First-principles data

* ligand redistribution Si(OCH<sub>3</sub>)<sub>4</sub>(g) + Zn(C<sub>2</sub>H<sub>5</sub>)<sub>2</sub>(g) → Si(CH<sub>2</sub>CH<sub>3</sub>)(OCH<sub>3</sub>)<sub>3</sub>(g) + Zn(C<sub>2</sub>H<sub>5</sub>)(CH<sub>3</sub>O)(g): PBE0-D3(BJ)//ωB97X-D3(BJ) (remark: not checked against measurements) activation enthalpy at 298 K (from separated reactants, singlet path) 70.4 kJ/mol
* the gas-phase protolysis Pt(NH2)2F4 + NH3 → Pt(NH2)3F3 + HF: r2SCAN-D4//ωB97X-D3(BJ) (remark: the same calculation in ωB97M-V missed its lab check on activation energies; spin-contaminated; a species has a lower, rearranged form; part of the path wasn't followed, so the barrier may be higher) activation enthalpy at 298 K (from separated reactants, singlet path) 44.0 kJ/mol